First-principles data

With DFT (PBE), we obtain for NbTi3O8 [C2/m] (+1.2% uniaxial strain along [100]) a longest distance from Nb to its first shell of neighbours of 2.027 Å and a mean transverse strain of -0.447 %.
Calculations on orthorhombic Ti₂ZrNbGe₂Si₆ [C222] ((010) biaxial strain, ε = +1.6%) with DFT (PBEsol) yield a longest distance from Nb to its first shell of neighbours of 2.836 Å and a strain normal to the (010) plane of -0.564 %.
Calculations on monoclinic Ta₅NbN₆ [Cm] (+2% axial strain in the [100] direction) with DFT (PBEsol) yield a longest distance from Nb to its first shell of neighbours of 2.181 Å and a mean transverse strain of -0.497 %.
With DFT (PBE), we obtain for orthorhombic TaNb₂C₃ [Immm] ((100) biaxial strain, ε = -2.4%) a longest distance from Nb to its first shell of neighbours of 2.242 Å and a strain normal to the (100) plane of 1.606 %.
Calculations on orthorhombic NbMoO₅ [Amm2] ((001) biaxial strain, ε = -1.2%) with DFT (PBEsol) yield a longest distance from Nb to its first shell of neighbours of 2.008 Å and a strain normal to the (001) plane of 1.408 %.
Calculations on orthorhombic Nb₂CN [Pmmn] (-2% axial strain in the [001] direction) with DFT (PBEsol) yield a longest distance from Nb to its first shell of neighbours of 2.235 Å and a mean transverse strain of 0.577 %.
With DFT (PBE), we obtain for monoclinic Lu₄AlNbO₁₀ [Cc] ((100) biaxial strain, ε = -1.2%) a longest distance from Nb to its first shell of neighbours of 1.865 Å and a strain normal to the (100) plane of 1.034 %.
With DFT (PBEsol), we obtain for orthorhombic VNbO₄ [Cmmm] ((001) biaxial strain, ε = -0.8%) a longest distance from Nb to its first shell of neighbours of 2.002 Å and a strain normal to the (001) plane of 0.756 %.
With DFT (PBEsol), we obtain for Ti5Nb2NiSi8 [Pm] (-1% biaxial strain in the (001) plane) a longest distance from Nb to its first shell of neighbours of 2.746 Å and a strain normal to the (001) plane of 1.126 %.
Calculations on orthorhombic NbW₂ [Fmmm] ((001) biaxial strain, ε = +1.6%) with DFT (PBE) yield a longest distance from Nb to its first shell of neighbours of 2.829 Å and a strain normal to the (001) plane of -1.517 %.